DFT results

Mg<sub>2</sub>SnSiO<sub>6</sub> (R3), under uniaxial strain of +3% in the [0001] direction
functional: MACE-MPA-0 (machine-learned potential)
strain energy E<sub>s</sub>: 6.298 meV atom⁻¹
axial stress under uniaxial loading (tensile positive): 6.371 GPa

spinel CdGa<sub>2</sub>O<sub>4</sub> (Fd-3m), +1% biaxial (001) strain at constant perpendicular cell length
functional: PBEsol
strain energy E<sub>s</sub>: 1.788 meV atom⁻¹
average in-plane normal stress (+ tensile, − compressive): 3.118 GPa